Calculated properties

Within DFT-PBEsol, KYTe2 in R-3m, #166 is found to have a lattice constant a of 4.420 Å, a lattice constant c of 24.34 Å, a density of 4.636 g/cm³, a mean distance to the nearest neighbour of 3.170 Å and a mean distance from Y to its 6 nearest neighbours of 3.070 Å.